Simulation summary

According to GFN1-xTB (tight binding), Al<sub>3</sub>PAs<sub>2</sub> (P3m1, #156) ((0001)-plane biaxial strain: +2.4%) has a strain energy of 10.14 meV per atom and a mean in-plane normal stress in the tension-positive convention of 3.002 GPa.
At the PET-OMat-S (machine-learned potential) level, Bi<sub>2</sub>Mn<sub>2</sub>O<sub>3</sub>Se<sub>2</sub> (I4/mmm, #139) (+3% uniaxial strain parallel to [100]) (remark: not the ground state) shows a strain energy of 4.261 meV per atom and a stress along the uniaxial loading direction (positive for tension) of 2.505 GPa.
According to rigid-ion Morse (force field), SnGeTi2O8 (Pmmm) (+1.6% uniaxial strain along [001], other dimensions held) has a strain energy of 3.659 meV per atom and a stress along the uniaxial loading direction (positive for tension) of 6.767 GPa.
At the PET-OMAD-S (machine-learned potential) level, rhombohedral double perovskite Ba<sub>2</sub>BiTaO<sub>6</sub> ((0001)-plane biaxial strain: +2%) shows a strain energy of 8.623 meV per atom and a mean in-plane normal stress in the tension-positive convention of 4.400 GPa.
According to MACE-MPA-0 (machine-learned potential), tetragonal SrZrO3 (I4/mcm) (-3% uniaxial strain along [110]) has a strain energy of 9.528 meV per atom and a stress along the uniaxial loading direction (positive for tension) of -7.161 GPa.
According to MACE-MPA-0 (machine-learned potential), CuMnP (P4/nmm, #129) (-1.2% uniaxial strain parallel to [100]) has a strain energy of 0.264 meV per atom and a stress along the uniaxial loading direction (positive for tension) of -0.581 GPa.
At the PET-OMAD-S+D3(BJ) (machine-learned potential) level, CdZn<sub>3</sub>O<sub>4</sub> (Cm, #8) (+1% uniaxial strain parallel to [100]) shows a strain energy of 0.333 meV per atom and a stress along the uniaxial loading direction (positive for tension) of 0.851 GPa.
According to PBE, BaCd<sub>2</sub>CSe (P3m1, #156) ((0001) biaxial strain, ε<sub>∥</sub> = +2%, ε<sub>⊥</sub> = 0) has a strain energy of 6.292 meV per atom and a mean in-plane normal stress in the tension-positive convention of 2.025 GPa.
At the PET-OMAD-S (machine-learned potential) level, Pb<sub>7</sub>SSe<sub>3</sub>Te<sub>3</sub> (Cm, #8) (under +3% shear between [100] and [010]) (remark: doubtful: the cells may differ in a second way, such as a distortion that only some of them made, so their differences needn't come from the stated change) shows a strain energy of -0.282 meV per atom and a shear stress τ of 0.258 GPa.
At the PET-OMat-S+D3(BJ) (machine-learned potential) level, Cd<sub>6</sub>SSe<sub>5</sub> (P3m1, #156) (under +2.25% shear between [0001] and [11-20]) shows a strain energy of 0.542 meV per atom and a shear stress τ of 0.277 GPa.
At the SevenNet-0 (machine-learned potential) level, Tl<sub>3</sub>NbSe<sub>4</sub> (I-43m, #217) ((110)-plane biaxial strain: +1%) shows a strain energy of 0.095 meV per atom and a mean in-plane normal stress in the tension-positive convention of 0.055 GPa.
At the PBE level, GeSi<sub>4</sub> (Cm, #8) ((100)-plane biaxial strain: -1%) shows a strain energy of 2.538 meV per atom and a mean in-plane normal stress in the tension-positive convention of -1.933 GPa.
At the GFN1-xTB (tight binding) level, InGa<sub>3</sub>O<sub>6</sub> (Cm, #8) ((010) biaxial strain, ε<sub>∥</sub> = -3%, ε<sub>⊥</sub> = 0) shows a strain energy of 19.02 meV per atom and a mean in-plane normal stress in the tension-positive convention of -9.162 GPa.
At the PBEsol level, MgZn (P6<sub>3</sub>/mmc, #194) ((0001)-plane biaxial strain: +2%) (remark: doubtful) shows a strain energy of 4.386 meV per atom.
At the r²SCAN+rVV10 level, hexagonal boron nitride (+1.5% uniaxial strain parallel to [1-100]) shows a strain energy of 5.388 meV per atom and a stress along the uniaxial loading direction (positive for tension) of 12.81 GPa.
At the r2SCAN level, SrGaGeH (P3m1, #156) ((10-10)-plane biaxial strain: +2%) shows a strain energy of 4.568 meV per atom and a mean in-plane normal stress in the tension-positive convention of 2.089 GPa.
According to EAM (force field), PtPdAu<sub>2</sub> (P2/m, #10) ([001] axis strained by +1.5%, remaining dimensions unchanged) has a strain energy of 2.352 meV per atom and a stress along the uniaxial loading direction (positive for tension) of 3.075 GPa.
At the PET-OMAD-S (machine-learned potential) level, InAlB<sub>2</sub>Sb<sub>4</sub> (Cm, #8) ((001)-plane biaxial strain: -3%) shows a strain energy of 16.01 meV per atom and a mean in-plane normal stress in the tension-positive convention of -3.576 GPa.
According to PET-MAD-S 1.6 (machine-learned potential), SrAl<sub>4</sub> (I4/mmm, #139) ((100) biaxial strain, ε<sub>∥</sub> = +1.6%, ε<sub>⊥</sub> = 0) has a strain energy of 4.422 meV per atom and a mean in-plane normal stress in the tension-positive convention of 1.956 GPa.
At the PBEsol level, Ga<sub>3</sub>AlAsSb<sub>3</sub> (R3m, #160) ((0001)-plane biaxial strain: -1.5%) shows a strain energy of 5.150 meV per atom and a mean in-plane normal stress in the tension-positive convention of -2.006 GPa.
According to PBE+D3(BJ), AlGa<sub>3</sub>P<sub>4</sub> (P-43m, #215) ((001)-plane biaxial strain: +3%) has a strain energy of 14.30 meV per atom and a mean in-plane normal stress in the tension-positive convention of 3.634 GPa.
According to SevenNet-l3i5 (machine-learned potential), ilmenite-type manganese metagermanate (-3.6% uniaxial strain parallel to [0001]) has a strain energy of 8.910 meV per atom and a stress along the uniaxial loading direction (positive for tension) of -7.139 GPa.
According to Stillinger-Weber (force field), Cd<sub>2</sub>Zn<sub>2</sub>S<sub>3</sub>Se (P3m1, #156) (+0.5% uniaxial strain parallel to [0001]) has a strain energy of 0.195 meV per atom and a stress along the uniaxial loading direction (positive for tension) of 0.558 GPa.
At the GFN1-xTB (tight binding) level, Si<sub>3</sub>Ge<sub>2</sub>Sn (P3m1, #156) ([0001] axis strained by +1%, remaining dimensions unchanged) shows a strain energy of 1.036 meV per atom and a stress along the uniaxial loading direction (positive for tension) of 1.369 GPa.